| Compound | Symmetry | Theory | Volume [Å³ per atom] |
|---|---|---|---|
| Ti₃Mn₃GeSi₂ | P6̄2m | DFT-r2SCAN | 14.7 |
| MgIr₂Al | P4/mmm | DFT-r2SCAN | 13.9 |
| Co₂PdPtSi₂ | P4mm | DFT-r2SCAN | 12.5 |
| Al₂PuCmO₆ | Cm | r²SCAN+U | 10.6 |